First-principles data

- ScF3(100) at its fivefold site, reaction Sc(N2H4)2* + 3 F* → Sc vacancy + ScF3(N2H4)2(g) at a top Sc atom (originally bonded to 5 F), surface area of 1.62 nm² per cell: rev-vdW-DF2//r²SCAN+rVV10 (remark: not checked against measurements; a state may be metastable; includes a rearrangement of the surface; the vacancy's form may be peculiar to r2SCAN+rVV10) ΔE_des of the etch product 5.31 eV
- (110)-oriented CuCl surface, reaction Cu(CH3CN)* + Cl* → Cu vacancy + CuCl(CH3CN)(g) at a top Cu atom (originally bonded to 3 Cl), surface area of 1.60 nm² per cell: r²SCAN+rVV10 (remark: not checked against measurements; the whole slab distorted, so it may not be the real surface) ΔE_des of the etch product 1.83 eV
- (001)-oriented SnF4 surface, reaction Sn(dmae)2* + 2 F* → Sn vacancy + SnF2(dmae)2(g) (dmae = 2-dimethylaminoethoxide) at a top Sn atom (originally bonded to 6 F), surface area of 1.65 nm² per cell: HSE06-D3(BJ)//r²SCAN+rVV10 (remark: not checked against measurements) ΔE_des of the etch product 4.07 eV
- (110) surface of α-PdCl2, reaction Pd(PEt3)2* + 2 Cl* → Pd vacancy + PdCl2(PEt3)2(g) at a top Pd atom (originally bonded to 4 Cl), surface area of 1.55 nm² per cell: rev-vdW-DF2//r²SCAN+rVV10 (remark: not checked against measurements) ΔE_des of the etch product 2.95 eV
- bare MgO(100), reaction MgCl2(NMe3)* + 2 H* (on O) → Mg vacancy holding 2 H + MgCl2(NMe3)(g) at a top Mg atom (originally bonded to 5 O), 1.41 nm² cell: r²SCAN+rVV10 (remark: not checked against measurements; a state may be metastable) ΔE_des of the etch product 2.82 eV
- fluorinated (0001)-oriented alpha-phase Al2O3, fluorine areal density 10.2×10¹⁴ cm⁻², reaction Al(CF3COO)2* + F* → Al vacancy + AlF(CF3COO)2(g) at a top Al atom (originally bonded to 3 F and 3 O), after surface restructuring, in a cell of 1.37 nm²: RPBE//r²SCAN+rVV10 (remark: not checked against measurements; the surface has many rebuilt forms, and lower ones may exist) ΔE_des of the etch product 3.21 eV
- (-111)-oriented HfF4 surface, reaction Hf* + 4 F* → Hf vacancy + HfF4(g) at a top Hf atom (originally bonded to 6 F), surface area of 1.78 nm² per cell: r²SCAN+rVV10 (remark: not checked against measurements) ΔE_des of the etch product 2.96 eV
- fluorine-terminated bixbyite-type Y2O3(111) with a F surface density of 3.1 nm⁻², reaction Y(NMe2)3* → Y vacancy + Y(NMe2)3(g) at a top Y atom (originally bonded to 3 O and 3 F), surface area of 1.94 nm² per cell: r²SCAN+rVV10 (remark: not checked against measurements; a state may be metastable) ΔE_des of the etch product 6.63 eV
- α-AlF3(11-20), reaction AlBr3* → Al vacancy + AlBr3(g) at a top Al atom (originally bonded to 5 F), 1.39 nm² cell: HSE06-D3(BJ)//r²SCAN+rVV10 (remark: not checked against measurements; a state may be metastable) ΔE_des of the etch product 3.03 eV
- fluorinated monoclinic ZrO2(-111), with 18.0 F per nm², reaction Zr(OiPr)2* + 2 F* → Zr vacancy + ZrF2(OiPr)2(g) at a top Zr atom (originally bonded to 6 F; already out on the surface, 6.4 Å from its lattice site), in a rebuilt form of the surface, 1.33 nm² cell: HSE06-D3(BJ)//r²SCAN+rVV10 (remark: not checked against measurements; includes a rearrangement of the surface; the last uptake includes an O atom's return to its site; the surface has many rebuilt forms, and lower ones may exist; the surface is metastable, as it has a lower form) ΔE_des of the etch product 3.40 eV
- (10-14)-oriented MnCl2 surface, reaction Mn(NMe3)2* + 2 Cl* → Mn vacancy + MnCl2(NMe3)2(g) at a top Mn atom (originally bonded to 5 Cl), surface area of 1.58 nm² per cell: HSE06-D3(BJ)//r²SCAN+rVV10 (remark: not checked against measurements; a state may be metastable) ΔE_des of the etch product 2.21 eV
- (10-10)-oriented LaCl3 surface, reaction La(Me2amd)2* + Cl* → La vacancy + LaCl(Me2amd)2(g) (Me2amd = N,N'-dimethylacetamidinate) at a top La atom (originally bonded to 8 Cl), surface area of 1.96 nm² per cell: RPBE//r²SCAN+rVV10 (remark: not checked against measurements) ΔE_des of the etch product 0.87 eV